Simulation summary

InGaZnO4 quenched into the amorphous state at 3 K ps⁻¹, Ga atom (bonded to 4 O; 3.76 Å from the defect) at an O vacancy (charge 0; the missing O was bonded to 1 In and 2 Ga; nearest metals Ga at 1.7 Å, In at 1.9 Å, Ga at 2.4 Å, In at 3.3 Å and Ga at 3.4 Å); r2SCAN meta-GGA (remark: such values missed their lab check; a learned potential made the glass); ⁷¹Ga NMR quadrupolar coupling parameter C_Q: -19.4 MHz; quadrupole asymmetry parameter η: 0.78
a-In–Ga–Zn–O with cation ratio In:Ga:Zn = 1:4:1, O atom (bonded to 3 Ga at 1.79 to 2.08 Å), defect-free quenched configuration #1; r²SCAN with semicore states (remark: such values missed their lab check; a learned potential made the glass); ¹⁷O quadrupole coupling C_Q (eQV_zz/h): 4.35 MHz
crystalline ZrF4 in C2/c, etch reaction ZrF4(s) + 3 HCOOH(g) → ZrF(HCOO)3(g) + 3 HF(g); r²SCAN+rVV10; overall reaction energy per atom removed: 3.09 eV
gas-phase reaction Mo(NtBu)2(StBu)2 → Mo(NtBu)2(StBu) + StBu; PBE0-D3(BJ); Mo-S internuclear distance to the outgoing ligand in the undissociated reactant: 2.333 Å; total Wiberg-Mayer bond order to the dissociating ligand: 0.90; relaxed force constant (1/compliance constant) of the scissile bond: 207 N/m; q_Bader(leaving ligand) in the reactant: -0.41 e; vertical electronic dissociation energy (unrelaxed fragments): 358 kJ mol⁻¹
2H-MoS2, Mo-site Hf (HfMo); HSE06 hybrid DFT; zero-phonon transition energy for hole capture by the q = -2 defect: 0.73 eV; Franck-Condon shift dFC for capture of a hole by a center of charge -2: 0.02 eV; free-to-bound emission peak (radiative hole capture, initial q = -2): 0.71 eV; PL FWHM (300 K, hole capture, initial charge -2): 0.08 eV
GaMe3 adsorbed on Ge(100)-(2×1), with one Cl on each dimer atom, non-dissociative adsorption, θ = 0.78 nm⁻²; r²SCAN+rVV10 (remark: at best metastable, as a reacted form is lower in r2SCAN+rVV10); shortest nonbonded distance from Ga of the adsorbed species to Cl of the substrate surface: 3.03 Å
hydroxylated monoclinic HfO2(-111), with 2.3 terminal OH and 2.3 bridging OH per nm², surface O atom (bonded to 3 Hf, and to Zr of the adsorbate; 1.4 Å below the adsorbate-free surface's top heavy atom) beside intact adsorbed ZrCl4, coverage 0.76 per nm²; PBEsol ΔSCF on r²SCAN+rVV10 geometries (remark: its lab check passed, but had no case like this; at best metastable, as a reacted form is lower; a bond of the surface opens); O 1s binding energy (referenced to the vacuum level of the adsorbate-free surface, calibrated to one measured line): 535.56 eV; O 1s core-level shift with respect to the substrate line: 0.22 eV
zincite (ZnO), Zn-site Ti (TiZn), q = +2; r2SCAN meta-GGA; on-site force constant of Ti along the softest direction: 30.4 eV/Å²; on-site force constant of Ti along the intermediate principal axis: 32.7 eV/Å²; on-site IFC of Ti (stiffest axis): 32.7 eV/Å²
Si0.5Ge0.5(100)-(2×1) with one Cl per dimer atom, after F substitution of 4.9 Cl per nm², removal of one surface atom as GeF4(g), simulation cell with a 1.23 nm² cross-section parallel to the surface; HSE06//r²SCAN+rVV10 (remark: not checked against measurements; a rebuilt layer, which a real surface needn't reach; an upper bound; one random arrangement of the alloy); E_rem, lowest value among the sites found, any ligands sourced from the surface: 5.97 eV
pristine TiN(100), C atom (bonded to 3 H and Ga, and to Ti of the surface) of intact adsorbed GaMe3, surface coverage 0.86 nm⁻²; r²SCAN on r²SCAN+rVV10 geometries; Bader atomic charge q(C) in the electronic ground state: -0.50 e
NH2⁺ + ZrCl3 + 2e⁻ fragmentation channel of gas-phase ZrCl3(NH2) under electron impact; PBE0-D3(BJ)//ωB97X-D3(BJ) (remark: not checked against measurements); thermochemical threshold at 0 K: 15.26 eV
reaction Ru(cymene)(chd)* → Ru(cyclo[CH2CHCHCHCHCH])(cymene)* + H* on Ru(10-15), chd: 1,3-cyclohexadiene, cymene: p-cymene; harmonic transition-state theory on r²SCAN+rVV10//rev-vdW-DF2 (remark: the same calculation in rev-vdW-DF2 missed its lab check on barriers); log10 kf(200 °C) in s⁻¹: 13.0; log10 kf(300 °C) in s⁻¹: 13.1; log10 kf(400 °C) in s⁻¹: 13.1; log10 of the reverse rate constant in s⁻¹ at 300 °C, per site at unit coverages: 6.5; log10 of the reactive sticking coefficient at 300 °C: 0.0
Nb in Im-3m, no. 229, freestanding nanowire (growth direction [111], diameter 1.97 nm), 48 atoms/cell; PBEsol on rescaled r²SCAN geometries; Fermi-level DOS per atom: 1.18 states/(eV atom)
the aqueous half-reaction [CeCl2(H2O)6]²⁺ + H2O + e⁻ ⇌ [CeCl2(H2O)7]⁺; ωB97M-V/SMD//B3LYP-D4 with no outer waters and a literature proton hydration energy (remark: this method missed its lab check; the method's mean absolute error on like measurements is 0.49 V); standard redox potential (vs. SHE): 2.33 V
intermediate in the aqueous cleavage of the Si-O bond of Si(OH)2(O⁻)-OSiH3 (a cluster model of SiO2 in an alkali) by OH⁻, 3 further explicit waters, etchant at 1 mol/L, associative path; at this point: adduct; B3LYP-D4/C-PCM (remark: continuum solvation is poor at so high a charge); interatomic distance r(Si-O) for the bond to the departing group: 1.865 Å
gas-phase reaction HfCp2F2 → HfCp2F + F; a collision-limit estimate on PBE0-D3(BJ) (remark: not checked against measurements); log10 of an upper bound on the high-pressure rate constant in s⁻¹ at 200 °C: -47.3; log10 of an upper bound on the high-pressure rate constant in s⁻¹ at 300 °C: -36.1; log10 of an upper bound on the high-pressure rate constant in s⁻¹ at 400 °C: -28.2
SiO2 (amorphous, dried, strained and exposed Si, free OH: 1.4/nm²), N atom (bonded to N and C, and to Si of the surface) of intact adsorbed benzotriazole, surface coverage 0.69 nm⁻²; HSE06 ΔSCF on r²SCAN+rVV10 geometries (remark: not checked against measurements; one small patch, and a learned potential made the glass; the surface is metastable, as it has a lower form); core-level N 1s binding-energy shift (relative to N bonded to N and C in gaseous benzotriazole): 2.42 eV
Al1 Li1 in Fd-3m, no. 227, native Al interstitial (Al(i)); RPBE + defect scattering theory (remark: not checked against measurements; may not be converged with the cell's size; a host atom left its site as it relaxed; another form has nearly the same energy); residual resistivity increase per at.% of defects, dilute limit: 36.5 μΩ cm per at.%
Si1 Ti1(111) slab in Pnma, no. 62, outer planes as cut: Ti/Si/Si/Ti at depths of 0.0/0.6/1.0/1.6 Å, axes: 6.5 × 3.6 × 5.0 Å; RPBE//rev-vdW-DF2 (remark: not checked against measurements); E_surf: 2.0 J/m²
gas-phase dissociative ionization e⁻ + MePO3H2 → PO(OH)2 + CH3⁺ + 2 e⁻, parent molecule: methylphosphonic acid; B2GP-PLYP-D3(BJ)//ωB97X-D3(BJ) (remark: not checked against measurements); thermochemical threshold at 0 K: 13.66 eV
beta-Ga2O3 in C2/m, no. 12, interstitial C atom (C(i)), total magnetization (μB): 0 for q = +2, 1 for q = +1; HISS (remark: one charge is never the lowest (negative U); the host also self-traps holes; such barriers missed their lab check, and real ones can be far lower); hole capture barrier Eb (classical, CCD, initial charge state q = +1): 1.47 eV
polar o-HfO2 (Pca2_1) with a cation sublattice that is 6.25% Mo and 3.12% vacant, the vacancies compensating the Mo, unstressed, disorder represented by a single Hf29Mo2O64 quasirandom cell; r2SCAN meta-GGA (remark: not checked against measurements); unit-cell dimension a: 5.260 Å; b-axis length: 5.012 Å; cell length c: 5.051 Å
TiN(111) bearing a full monolayer of O on the next N sites, one third of them capped with H, vs. amorphous SiO2 at 4.1 OH/nm², initial uptake of dichlorobis(cyclopentadienyl)hafnium with no inhibitor, precursor partial pressure 10 Pa; transition-state theory on rev-vdW-DF2//r²SCAN+rVV10 (no better than guessing on published processes) (remark: this method missed its lab check on sticking probabilities; first steps on ideal surfaces, not a film's selectivity; one patch of a glass that a learned potential made; the reference surface relaxed to a lower form; the slab has a lower form; this approach missed its lab check on selectivity; uptake on SiO2 may be too low; uptake on oxidised TiN may be too low); log₁₀ of the uptake selectivity ratio, oxidized TiN over SiO2, at 150 °C: -9.8; log₁₀ of the uptake selectivity ratio, oxidized TiN over SiO2, at 250 °C: -7.8; log₁₀ of the uptake selectivity ratio, oxidized TiN over SiO2, at 350 °C: -6.5
hydroxyl-terminated bixbyite Y2O3(111) with 3.1 bridging OH groups per square nanometer, Hf atom (in Cl3Hf; bonded to 3 Cl, and to 2 O of the surface) of the adsorbed product of the step O-H* + HfCl4 → O-HfCl3* + HCl, surface coverage 0.52 nm⁻²; r²SCAN+rVV10 (remark: the product may have lower forms); min. Hf-Cl bond distance: 2.41 Å; longest Hf–Cl bond length: 2.59 Å; minimum adsorbate–substrate bond length d(Hf–O): 1.91 Å; maximum bond length r_max(Hf–O_surf): 1.94 Å; height above the topmost non-hydrogen atom of the adsorbate-free surface: 1.2 Å
r-TiO2 (rutile phase), (100) film at +3% biaxial strain, space group Pnn2, the ideal rutile cell's axes; DFT (PBEsol) (remark: not checked against measurements); length of lattice vector a: 4.454 Å; cell length b: 4.731 Å; unit-cell dimension c: 3.027 Å; volume per f.u.: 31.89 Å³
bulk CuCl2 in C2/m, etch reaction CuCl2(s) + CO(g) → CuCl2(CO)(g); RPBE//r²SCAN+rVV10 (remark: only r2SCAN+rVV10 has a lab check's verdict); overall reaction energy per atom removed: 0.08 eV
electron-impact fragmentation of C2H5Cl gas into the positive ion CH2Cl⁺ and the negative ion CH3⁻, parent molecule: chloroethane; r²SCAN-D4//ωB97X-D3(BJ) (remark: not checked against measurements); thermochemical threshold at 0 K: 12.47 eV
the reaction AlHCl* → AlCl* + H* on Al/Ir-terminated IrAl(110); r²SCAN+rVV10//rev-vdW-DF2 (remark: the same calculation in rev-vdW-DF2 missed its lab check; a bond is so stretched that an adsorbate may be little more than its pieces); transition-state energy relative to the adsorbed reactant: 0.14 eV
the gas-phase dissociative ionization e⁻ + AlMe2Cl → AlMe2⁺ + Cl + 2 e⁻; CCSD(T)//ωB97X-D3(BJ) (remark: not checked against measurements); thermochemical threshold at 0 K: 11.45 eV
peroxide state of self-trapped holes (charge +2) in amorphous In-Zn oxide with cation ratio In:Zn = 1:2, on atoms within a few Å of an O site at the top of the valence band, originally bonded to Zn at 1.89 Å, Zn at 2.00 Å, In at 2.17 Å, In at 2.51 Å, Fermi level at the conduction band minimum, against the perfect film; DD-PBE0 (remark: a learned potential made the glass; not checked against measurements, and a related check on crystals missed; one site in one model; includes a lasting rearrangement of the glass); formation energy in charge state +2: 3.40 eV
CCN(ads) → CN(ads) + C(ads) on mixed-terminated (Al/Co) CoAl(110); rev-vdW-DF2 (remark: this method missed its lab check); transition-state energy relative to the adsorbed reactant: 1.15 eV
amorphous Ga-Zn-O with Ga:Zn = 1:5, O atom (bonded to 4 Zn at 1.92 to 2.15 Å), defect-free quenched configuration #1; r2SCAN meta-GGA (remark: such values missed their lab check; a learned potential made the glass); ¹⁷O quadrupole coupling C_Q (eQV_zz/h): 2.85 MHz; quadrupole asymmetry parameter η: 0.58